| formula | space group | case | expt. | method | remark | result |
|---|---|---|---|---|---|---|
| the gas-phase ion-pair formation e⁻ + Rh(SiH3)(CO)4 → Rh(CO)4⁺ + SiH3⁻ + e⁻ | - | - | - | PBE0-D3(BJ)//ωB97X-D3(BJ) | not checked against measurements | thermochemical threshold Eth(0 K) 7.98 eV |
| Re_Mo–H_ad defect pair in a free-standing trigonal-prismatic (2H) MoTe2 monolayer | - | - | - | dielectric-dependent range-separated hybrid r²SCAN | the same atoms are lower as another defect; such values missed their lab check | (1−/0) charge transition level above the VBM 1.51 eV; (1−/0) charge transition level below the CBM 0.39 eV; ε(0/-1) vs. vacuum -3.89 eV |
| gaseous CFClI | - | name: chlorofluoroiodomethyl radical | - | ωB97M-V//ωB97X-D3(BJ) | - | RMS radius of the orbital vacated by vertical ionization 1.7 Å |
| IGZO (InGaZnO4) | P2/m | nearest-neighbor H_i–O_i pair, Ga and Zn ordered in rows, charge 0, spin 1/2, about C1 symmetry, nucleus: Zn with 5 O at 1.96 to 2.05 Å, 2.05 Å from the atom with the most spin | - | DD-PBE0 on HSE06 geometries | this charge is never the stable one; the isotropic part lacks core polarization | ⁶⁷Zn Fermi contact parameter a -19.4 MHz; ⁶⁷Zn dipolar hyperfine coupling T (A∥ = a_iso + 2T) 0.97 MHz |
| gas-phase reaction V(OEt)4 → V(OEt)3 + OEt | - | - | - | PBE0-D3(BJ) | - | d_reactant(V-O), leaving ligand 1.786 Å; cumulative Wiberg-Mayer bond order of the leaving ligand to the remaining fragment 0.90; relaxed force constant of the cleaved bond, before cleavage 366 N/m; Bader charge of the leaving ligand in the reactant -0.55 e; bond snapping energy (electronic, unrelaxed fragments) 401 kJ mol⁻¹ |
| bare Ru(0001) | - | intact adsorbed acetone, coverage 0.99 per nm² | - | r²SCAN on r²SCAN+rVV10 geometries | - | work function after adsorption 4.30 eV |
| clean MgO(100) | - | O atom (in C5H7O2; bonded to C, and to Mg of the surface; accepting an H bond from O; one of 2 alike) of reacted acetylacetone (enol) (split into C5H7O2 (on Mg) and H (on O)), coverage 0.71 per nm² | - | r²SCAN on r²SCAN+rVV10 geometries | other products may be lower | ground-state QTAIM charge of O -1.29 e; O Bader charge (core-hole state, incl. hole charge) -0.76 e; Bader electron gain ΔN of the adsorbate in response to core ionization (overestimates the transferred charge) 0.10 |
| gaseous Mg(CF3)2⁺ | - | doublet, rearranged, cation of: bis(trifluoromethyl)magnesium | - | ωB97X-D3(BJ) | - | Mg partial atomic charge (Hirshfeld) 0.95 e; Hirshfeld atomic spin population of magnesium 0.01 |
| amorphous phase of In-Ga-Zn-O with 5:1:6 cation stoichiometry | - | O atom (bonded to 1 In and 3 Zn; 3.14 Å from the defect) at interstitial H (charge -1; as H on metal; nearest metals In at 1.8 Å, Zn at 2.2 Å, Zn at 2.5 Å, Zn at 3.2 Å and In at 3.3 Å) | - | DFT (r2SCAN) | not checked against measurements; a learned potential made the glass; usually not the lowest form at this charge; without the cell's charged background, about 0.2 eV higher per unit of positive charge; with the core hole its sign may differ | O 1s binding energy shift in the initial-state approximation, relative to the O mean in the pristine film -0.41 eV; initial-state O 1s core-level binding energy shift relative to the same atom in the defect-free structure -0.15 eV |
| GaN(10-10) with each topmost Ga capped by one OH and each topmost N by one H | - | etch step *Ga + *OH + HCl(g) → *Ga-Cl + H2O(g) (HCl turning OH into H2O), 0.99 nm² cell | - | transition-state theory on RPBE//r²SCAN+rVV10 | not checked against measurements; a higher saddle may lie on the way; the products lie above the transition state; the saddle covers only a later part of the step | log10 of the elementary-step rate per free surface site in s⁻¹ from the gas at p = 1 Torr and T = 600 °C 0.7; log10(k/s⁻¹) for barrier crossing from the start of the reaction path at 25 °C 6.8 |
| hydroxylated monoclinic ZrO2(-111) facet bearing 4.5 bridging OH groups per square nanometer | - | reaction O-H* + Hf(MeCp)2Me2 → O-Hf(MeCp)2Me* + CH4 (Hf(MeCp)2Me2 = dimethylbis(methylcyclopentadienyl)hafnium), 1.33 nm² cell | - | r²SCAN+rVV10 | not checked against measurements | reaction energy before product desorption, relative to the separated reactants -2.67 eV; net reaction energy with reactants and products at infinite separation -2.58 eV; energy cost of desorbing the volatile by-product 0.09 eV |
| excess Cu atom in non-crystalline Na2Si2O5 | - | Fermi level at mid-gap | - | DFT (r2SCAN) | not checked against measurements; a learned potential made the glass | charge state with the lowest formation energy 1 e |
| p(2×2) asymmetric-dimer reconstruction of clean Si(100) | - | O atom (bonded to N) of intact adsorbed N2O, coverage 0.85 per nm² | - | r²SCAN ΔSCF on r²SCAN+rVV10 geometries | not checked against measurements; at best metastable, as a reacted form is lower; less sure, as electrons probably drifted into a level that the hole pulls down | chemical shift ΔEb of the oxygen 1s binding energy relative to oxygen bonded to nitrogen in N2O vapour -5.96 eV; final-state contribution to the O 1s core-level shift relative to O bonded to N in gas-phase N2O -3.75 eV |
| ordered Hf0.5Zr0.5O2 | Pc | N_O defect, polar orthorhombic phase, Hf and Zr in alternate (001) planes, charge -1, on the O site with 2 Hf at 2.12 to 2.24 Å and 2 Zr at 2.15 to 2.26 Å, atom: O with 2 Hf at 2.10 to 2.12 Å and 1 Zr at 2.14 Å, 4.2 Å from the defect | - | DFT (r2SCAN) | - | O Bader charge q (ground state) -1.33 e; change in O Bader charge relative to the perfect crystal -0.01 e |
| free pair of neutral silicon and nickel atoms | - | lowest electronic state found, positive if the Ni end is positive | - | scalar-relativistic r²SCAN | - | μ at 0.5 Å separation 1.60 D; μ at 0.6 Å separation 2.30 D; μ at 0.7 Å separation 4.06 D; μ at 0.8 Å separation 3.94 D; μ at 0.9 Å separation 3.09 D; μ at 1 Å separation 2.33 D |
| silicon carbide (SiC) | P6_3mc | B_C at a 90° C-core Shockley partial on the (0001) basal plane, 4H polytype, Burgers vector 1/3⟨1-100⟩, line along ⟨11-20⟩, glide plane (0001), core structure: glide set, with the double-period reconstruction, one defect per 12.3 Å of line | - | HSE06 on r²SCAN geometries | the same calculation in r2SCAN missed its lab check in Si | defect–dislocation binding energy at EF = EV + 0.49 eV, positive for attraction 2.62 eV; defect–dislocation binding energy at EF = EV + 2.91 eV, positive for attraction 1.28 eV |
| the gas-phase reaction Ti(tBu)4 → Ti(tBu)3 + tBu | - | - | - | PBE0-D3(BJ) | - | BDE at 298 K 187.5 kJ mol⁻¹; reaction entropy ΔSr (298 K, 1 bar) 248 J/(mol K) |
| free pair of neutral chlorine and tantalum atoms | - | lowest electronic state found, spin-unrestricted | - | scalar-relativistic r²SCAN | - | Nα − Nβ at R = 0.3 Å 2; Nα − Nβ at R = 0.35 Å 2; Nα − Nβ at R = 0.4 Å 0.00; Nα − Nβ at R = 0.45 Å 0.00; Nα − Nβ at R = 0.5 Å 0.00; Nα − Nβ at R = 0.6 Å 0.00 |
| reaction of [TeO(OH)5]⁻ with C2H4O2 in water to give [TeO(C2H3O2)(OH)4]⁻ and H2O | - | ligand, in any protonation state: acetate | - | LC-ωPBE-D3(BJ)/SMD//B3LYP-D4 with no outer waters | not checked against measurements, and ωB97M-V/SMD's mean absolute error on binding constants is 8.1 log units | log10(Keq) at T = 25 °C -1.1 |
| a-GaZnO (Ga:Zn = 1:1) | - | Zn atom (bonded to 4 O at 1.95 to 2.11 Å), defect-free, quenched sample 2 | - | HSE06 on r²SCAN geometries | such values missed their lab check; a learned potential made the glass | C_Q (e²qQ/h) of ⁶⁷Zn -23.4 MHz |
| (0001) face of beta-Si3N4 bearing 6.0 NH2 and 6.0 NH species per square nanometre | - | N atom (in C7H14HfN3; bonded to 2 H, N and Hf; donating an H bond to N) of the adsorbed product of the step N-Hf(C5H5)(NMe2)2* + N2H4 → N-Hf(C5H5)(NMe2)(NHNH2)* + HNMe2 (earlier: HfCp(NMe2)3 binds at N-H and loses NMe2 as HNMe2), coverage 0.67 per nm² | - | HSE06 ΔSCF on r²SCAN+rVV10 geometries | not checked against measurements; the product may have lower forms | N 1s core-level shift with respect to N bound to 2 H and another N in gaseous N2H4 -1.31 eV |
| Hf0.5Zr0.5O2 in the tetragonal P42/nmc structure with Al replacing 6.25% of the cations, charge-balanced by vacancies on 1.56% of the O sites | - | clamped to the polar phase's (001) plane at -2% biaxial strain, in its own lowest orientation, one quasi-random Hf15Zr15Al2O63 cell | - | r²SCAN+rVV10 | - | effective CN of Al 4.0; average bond length lav of Al 1.816 Å; effective CN of Hf 6.6; average bond length lav of Hf 2.118 Å; effective CN of Zr 6.7; average bond length lav of Zr 2.138 Å |
| a-SiO2 | - | one CH4 molecule, at one cell's bottleneck, in a ring of 9 Si and 9 O atoms, centred 2.59 Å from the nearest atom of the undisturbed glass, closest contact H to O 2.31 Å | - | PBE0-D3(BJ) on r²SCAN+rVV10 geometries | not checked against measurements; a learned potential made the glass | permeation activation energy EP (maximum along the most favorable pathway through the glass, measured from the free gas) 0.20 eV; activation energy for diffusion, from the most stable site to the top of the easiest path through the glass 0.54 eV |
| amorphous In-Zn oxide (In:Zn = 1:3) | - | O atom (bonded to 1 In and 3 Zn at 1.91 to 2.16 Å) (the highest in coupling of 3 such), defect-free, quenched sample 4 | - | DFT (r2SCAN) | such values missed their lab check; a learned potential made the glass | ¹⁷O quadrupole coupling C_Q (eQV_zz/h) 2.89 MHz; quadrupolar asymmetry parameter ηQ 0.52 |
| gas-phase reaction GeH3(NMe2) → GeH4 + MeN=CH2 | - | - | - | ωB97M(2)//PBE0-D3(BJ) | not checked against measurements | reaction enthalpy change, ΔH_rxn (298 K) 89.8 kJ mol⁻¹ |
| gaseous ZnMe(OMe) | - | name: methoxo(methyl)zinc | - | ωB97X-D3(BJ) | - | central atom–ligand distance d(Zn–C) 1.922 Å; internuclear separation R(Zn–O) 1.777 Å; angle between the Zn–C and Zn–O bonds 176 degrees |
| YPd2Ga | Pnma | r2SCAN structure, axes c < b < a | - | hybrid DFT (HSE06) | - | resistivity–mean free path product for transport along a, constant-λ approximation 19.5 ×10⁻¹⁶ Ω m²; resistivity–mean free path product for transport along b, constant-λ approximation 11.3 ×10⁻¹⁶ Ω m²; c-axis ρ₀λ figure of merit in the constant-mean-free-path approximation 22.6 ×10⁻¹⁶ Ω m²; ρλ product (constant mean free path, from the direction-averaged conductivity) 16.3 ×10⁻¹⁶ Ω m² |
| sublimation 1/2 Os2(C5HF6N2)2(CO)6(s) → OsC8F6HN2O3(g) (C5HF6N2 has SMILES FC(F)(F)c1cc(C(F)(F)F)[n-]n1) | - | molecular crystal, space group P-421m, 2 formula units per primitive cell | - | r²SCAN-D4//rev-vdW-DF2 | the same calculation in rev-vdW-DF2 missed its lab check on differences between like compounds | static energy of sublimation ΔE_sub, phonons and molecular vibrations excluded 308.7 kJ mol⁻¹; Δ_subH at 298 K 299.8 kJ mol⁻¹ |
| Mg at the coincidence interface of Cu(111) with N-terminated TiN(111) | - | one solute atom per 0.66 nm², matched at 4:3 surface cells, rotated by 30°, TiN strained by -2.4% and -2.4% | - | DFT (r2SCAN) | not checked against measurements; an idealized interface, with no sites tried inside the TiN; the two sides sheared, so it depends on the coverage | impurity segregation energy from substitutional solution in bulk copper, energetically most favourable site (negative if bound) -1.10 eV |
| hydrogenated amorphous silicon carbonitride (SiCN:H) with 21% H (modelled as Si46N32C26H28) | - | reaction Si-C + HF → Si-F + H-C of one molecule with one Si-C bond, at one 1.88 Å bond picked as typical, with the attacked Si bonded to 4 C, and the leaving C to 1 H and 3 Si at angles of 92°, 113° and 137° to the bond | - | r²SCAN on r²SCAN+rVV10 geometries | the same calculation in r2SCAN+rVV10 missed its lab check on reaction energies; the glass is a bond-switching model; this glass's gap and easiest reactions may be those of defects | reaction energy relative to the gas-phase molecule and the pristine glass (negative = exothermic) 0.36 eV |
| α-Ga2O3 | R-3c | Sn on Ga's site | Ga2O3 (β, C2/m): defect level below the conduction band = 0.01 eV (for Sn, donor, activation energy) | DD-RSH-CAM + a hydrogenic model with r²SCAN's band mass | the host's gap may be too wide; this method missed its lab check | (0/1+) charge transition level above the VBM 5.89 eV; (0/1+) charge transition level below the CBM 0.02 eV |
| third transition state in the aqueous cleavage of the Ge-Si bond of GeH(SiH3)F-SiH3 (a cluster model of SiGe) by F⁻ | - | 3 further explicit waters, etchant at 1 mol/L, associative path; at this point: H transfer | - | B3LYP-D4/C-PCM | - | germanium–silicon separation along the bond to the leaving group 4.145 Å; imaginary-mode frequency νi (magnitude) 1069 cm^-1 |